{"compound": "Sr2CN2Cl2", "space_group": "No. 12", "system": "cobalt incorporated on the strontium sublattice (Co_Sr), Δμ at the growth limit of lowest defect ΔH_f", "method": "r2SCAN with HSE06 band edges", "remark": "further charges may be stable", "formation energy for E_F in the middle of the band gap [eV]": 3.48}
{"compound": "zinc-blende GaAs", "space_group": "F-43m", "system": "Hf on Ga's site", "method": "DD-RSH-CAM", "full width at half maximum of the emission band at room temperature for hole capture at charge 0 [eV]": 0.19}
{"compound": "bismuth platinate (Bi2Pt2O7)", "space_group": "No. 227", "system": "electron self-trapping", "method": "r2SCAN meta-GGA", "trapping energy E_trap [eV]": 0.11, "depth of the level below the bottom of the conduction band [eV]": 0.53, "distortion energy E_dist [eV]": 0.42}
{"compound": "wurtzite GaN", "space_group": "P63mc", "system": "Al on Ga's site next to interstitial Ga", "method": "HSE06 hybrid DFT", "remark": "Al_Ga–Ga_i(+3) has rearranged away from the named sites", "E_b (> 0 is attractive) for p-type limit, E_F = E_v [eV]": 0.54, "E_b (> 0 is attractive) for E_F = E_v + E_g/2 [eV]": 0.54}
{"compound": "Gd5La3O12", "space_group": "No. 24", "system": "(011) slab, GdO2 termination above LaGdO2, from the bulk band edges", "method": "HSE06 hybrid DFT", "E_vac − E_VBM [eV]": 5.34}
{"compound": "cubic diindium trioxide", "system": "fluorine-zinc pair (F_O–Zn_In)", "method": "HSE06 hybrid DFT", "remark": "shallow levels aren't counted", "most positive stable charge state [e]": 1, "lowest stable net charge [e]": 0}
{"compound": "α-manganese monoarsenide", "space_group": "No. 194", "system": "(10-12) slab, As termination above 2 Mn", "method": "r2SCAN meta-GGA", "magnetization integrated within the sphere around each topmost Mn atom [μB]": 3.98}
{"compound": "WV4Ta", "space_group": "No. 216", "system": "(100) slab, a half layer of V termination above Ta and, on the other side, a half layer of V termination above W", "method": "r2SCAN meta-GGA", "avg. surface energy γ_s [J m-2]": 3.44, "isotropic part of the mean tensile surface stress [N/m]": 4.4}
{"compound": "Bi3Ca5F", "space_group": "No. 140", "system": "bismuth interstitial (Bi_i)", "method": "HSE06 hybrid DFT", "remark": "further charges may be stable", "(0/−) defect level above the top of the valence band [eV]": 0.00, "(0/−) defect level below the bottom of the conduction band [eV]": 0.42}
{"compound": "cadmium tin diphosphide chalcopyrite", "system": "phosphorus-on-tin antisite defect (P_Sn)", "method": "HSE06 hybrid DFT", "remark": "further charges may be stable", "(+/0) defect level above the top of the valence band [eV]": 1.20, "(+/0) defect level below the bottom of the conduction band [eV]": 0.00}
{"compound": "Cs2UO9P2", "space_group": "No. 59", "system": "self-trapped hole polaron", "method": "r2SCAN meta-GGA", "trapping energy E_trap [eV]": 0.95, "E_t − E_v [eV]": 2.25, "distortion energy E_dist [eV]": 1.30, "activation energy for hopping [eV]": 0.49}
{"compound": "In2Ca2SrGe", "space_group": "No. 63", "system": "(001) slab, In termination above Ca", "method": "r2SCAN meta-GGA", "WF [eV]": 3.56}